Calculated properties

Compound, Space group, System, Method, Result
CaSc2O4, Pnma, -, r2SCAN, dimensionless Fröhlich hole–phonon coupling constant 4.02; hole-polaron binding energy E_b 334 meV
rhombohedral Ba2MgAu, "R3m, No. 160", -, r²SCAN+rVV10, avg. Bader charge (Ba) 0.80 e; avg. Bader charge (Mg) 0.85 e; avg. Bader charge (Au) -2.44 e
monoclinic Ba3Ge2N2, "P21/m, No. 11", -, HSE06 + SOC, intrinsic Seebeck coefficient along the second most conductive axis at room temperature 1 μV/K; intrinsic Seebeck coefficient along the second most conductive axis at 600 K 0 μV/K; intrinsic Seebeck coefficient along the second most conductive axis at 900 K -4 μV/K
tetragonal Ca5In2Sb, "I4/mcm, No. 140", -, r2SCAN, 5p-projected electron count per Sb site in the occupied bands 4.8; Sb 5p-band center vs. E_F (occupied states) -2.28 eV
orthorhombic Y3Mn4Ge4, "Immm, No. 71", -, r²SCAN + SOC, orbital moment μ_L of Mn for spins parallel to the c axis 0.012 μB; orbital magnetic moment of manganese with spins along the b axis 0.010 μB
tetragonal Ca5BiP2, "I4/mcm, No. 140", -, r²SCAN+rVV10 shifted to the HSE06 gap, calculated E_onset − E_g 0.37 eV; direct absorption onset at α = 10 μm⁻¹ 1.39 eV; direct optical absorption coefficient α at λ = 589 nm 16 per μm; ideal solar conversion efficiency of a 0.5 micron thick PV cell without phonon-assisted absorption 18.2 %
AgCuHgGeS4, I-4, -, r2SCAN, electric field gradient (EFG) V_zz at silver nuclei 0.47 ×10²¹ V/m²
hexagonal TbAuGe, "P63mc, No. 186", Au-197 Mossbauer data, r2SCAN, nuclear quadrupole splitting of Au 2.24 mm/s; electric field gradient (EFG) V_zz at gold nuclei 21.2 ×10²¹ V/m²; quadrupole asymmetry parameter for gold 0.00
monoclinic NaYO2 (sodium yttrium oxide), "C2/c, No. 15", n-type carriers, HSE06 + SOC, thermopower at 600 K for a doping level of 1e+18 cm⁻³ -544 μV/K; thermopower at 600 K for a doping level of 1e+19 cm⁻³ -353 μV/K; thermopower at 600 K for a doping level of 1e+20 cm⁻³ -202 μV/K; thermopower at 600 K for a doping level of 1e+21 cm⁻³ -100 μV/K
orthorhombic Ba4PS2, "Cmcm, No. 63", -, HSE06, calculated band-gap energy 0.26 eV
tetragonal Hf4IrSi, "P4/mcc, No. 124", Ir-193 Mossbauer data, r2SCAN, nuclear quadrupole splitting of Ir -4.49 mm/s; electric field gradient (EFG) V_zz at iridium nuclei -29.1 ×10²¹ V/m²; quadrupole asymmetry parameter for iridium 0.00
rhombohedral Ni3Ir2, "R-3m, No. 166", -, r²SCAN + SOC, magneto-crystalline anisotropy energy density K_MCA 12.7 MJ/m³; magnetocrystalline anisotropy energy 1.6 meV per magnetic atom; magnetocrystalline anisotropy field μ₀H_A 48 T